Simulation summary

antipolar orthorhombic (Pbca) HfO2 with Ti on 12.5% of the cation sites, clamped to the polar phase's (001) plane at +2% biaxial strain, in its own lowest orientation, one quasi-random Hf28Ti4O64 cell; r²SCAN+rVV10; ECN of Ti: 6.3; mean bond length around Ti: 2.051 angstrom; ECN of Hf: 6.8; mean bond length around Hf: 2.143 angstrom; ECN of O: 3.4; mean bond length around O: 2.126 angstrom
a-InGaO (In:Ga = 1:5), O atom (bonded to 2 Ga at 1.80 Å), no defects, quench #8; r2SCAN (remark: such values missed their lab check; a learned potential made the glass); ¹⁷O QCC (C_Q): -6.23 MHz; quadrupolar asymmetry: 0.63
aqueous conversion of [Bi(SO4)2(H2O)6]⁻ (distorted dodecahedral, singlet, ligand bound by 2 sulfuryl O) to [Bi(SO4)2(H2O)4]⁻ (pentagonal bipyramidal, singlet, ligand bound by 3 sulfuryl O), balanced by liquid water; ligand, in any protonation state: sulfate; ωB97M-V/SMD//B3LYP-D4 with no outer waters (remark: not checked against measurements); ΔG° at 25 °C: -0.4 kJ mol⁻¹
clean Si₀.₅Ge₀.₅(100) with the p(2×2) buckled-dimer reconstruction, one impact of a neutral 50 eV Ar atom, incident along the normal, aimed at a point 0.1 Å from the highest atom, which is Ge, on a line that passes 0.09 Å from Ge at the top and 1.84 Å from Ge 1.7 Å below the top, slab at 0 K, depths below the host's highest atom, negative above it; r²SCAN molecular dynamics (remark: the slab is thin for this impact; one trajectory, not a mean); depth of the impinging particle after 33.7 fs of simulation time: -1.51 angstrom; depth of the impinging particle after 47.3 fs of simulation time: -2.09 angstrom
amorphous In-Zn oxide (In:Zn = 1:1), nearest metal to an H on metal at an O vacancy holding two H (charge 0); LAK ΔSCF on r²SCAN geometries (remark: not checked against measurements; a learned potential made the glass; some sites aren't minima in HSE06; some sites include a lasting rearrangement of the glass); site-averaged In 3d CLS (8 In sites, site BE minus mean In BE in the defect-free film): 0.00 eV; In 3d BE shift vs. the defect-free film's In mean (lowest of 8 In sites): -0.18 eV; In 3d core-level shift (CLS) from the mean In 3d BE of the defect-free film, maximum across the 8 sites that are In: 0.17 eV; 1σ scatter in ΔE_B(In 3d) over 8 sites where the atom is In: 0.12 eV; site-averaged Zn 2p CLS (5 Zn sites, site BE minus mean Zn BE in the defect-free film): 0.09 eV; Zn 2p BE shift vs. the defect-free film's Zn mean (lowest of 5 Zn sites): -0.27 eV
the aqueous equilibrium [Sn(C5H7O2)(H2O)2]⁺ ⇌ [Sn(C5H7O2)(OH)(H2O)] + H⁺, ligand, in any protonation state: acetylacetonate; DLPNO-CCSD(T)/CBS//B3LYP-D4 plus ωB97M-V/SMD solvation with no outer waters and a literature proton hydration energy (remark: the same calculation in ωB97M-V/SMD missed its lab check; the method's mean absolute error on like measurements is 4.4 log units); pKa value at 25 °C: 4.8
wurtzite GaN [P63mc], Ca on Ga's site next to Fe on Ga's site, charge -1, spin 5/2, about Cs symmetry, nucleus: Ga with 4 N at 1.94 to 1.96 Å, 3.19 Å from the atom with the most spin, mean of 2 alike; HSE06 (remark: the isotropic part lacks core polarization); ⁶⁹Ga isotropic hyperfine coupling: 5.93 MHz; ⁶⁹Ga anisotropic hyperfine parameter b (A∥ = a + 2b): 0.91 MHz
CHCOH adsorbed on the Al/Ru-terminated RuAl(110) surface; optB88-vdW//rev-vdW-DF2 (remark: the same calculation in rev-vdW-DF2 missed its lab check on binding energies); free energy of adsorption with harmonic vibrational contributions at 200 °C and 10 Pa: -1.91 eV; free energy of adsorption with harmonic vibrational contributions at 300 °C and 10 Pa: -1.63 eV; free energy of adsorption with harmonic vibrational contributions at 400 °C and 10 Pa: -1.35 eV
zinc and silicon co-doped GaN, hexagonal BN-like polymorph with planarity enforced, 16.7% and 16.7% of cation sites respectively, on a wurtzite-phase (0001) template at 0% epitaxial strain, single quasirandom Ga₃₂Zn₈Si₈N₄₈ supercell; r²SCAN+rVV10; cell volume per cation: 21.71 Å³; lattice constant ratio (c/a): 1.607; half the trace of the in-plane stress tensor (tensile positive): -15.4 GPa
Si₃N₄ (amorphous, surface NH₂: 4.3 nm⁻², surface NH: 4.3 nm⁻²), etch step (*N)3Si(NH2) + HF(g) + NH3(g) → (*N)2SiF(NH2) + *NH + NH3(g) (HF breaking the Si-N back bond, with NH3 as the proton's relay), surface Si with pre-reaction bonds to N of 1.73, 1.73, 1.79 and 1.79 Å, of which the 1.79 Å one breaks, lateral cell area 1.16 nm²; rev-vdW-DF2//r²SCAN+rVV10 (remark: not checked against measurements; one patch of a glass that a learned potential made; one site of one small amorphous model; the surface is metastable, as it has a lower form); combined adsorption energy E_ads of both molecules in the pre-reaction complex (negative if favourable): -1.42 eV
Si(100)-(2×1), with one F on each dimer atom, one impact of a neutral 25 eV Cl atom, incident along the normal, on a line that passes 1.31 Å from Si 2.5 Å below the top and 0.63 Å from Si 3.9 Å below the top, slab at 0 K, at the moment of the greatest force on the projectile; r²SCAN molecular dynamics (remark: one trajectory, not a mean); force acting on the projectile: 25.8 eV/Å; projectile–Si nearest-neighbor distance: 1.59 angstrom; depth of the incident particle beneath the highest host atom (negative when above): 2.52 angstrom; projectile kinetic energy: 5.89 eV
amorphous 2:3:1 indium-gallium-zinc oxide, O atom (bonded to 2 In and 1 Ga; 3.67 Å from the defect) at an O vacancy (charge 0; the missing O was bonded to 2 Ga and 1 Zn; nearest metals Ga at 1.6 Å, Ga at 1.7 Å, Zn at 2.7 Å, Ga at 3.4 Å and Zn at 3.5 Å); LAK on r²SCAN geometries (remark: such values missed their lab check; a learned potential made the glass); ¹⁷O QCC (C_Q): 4.72 MHz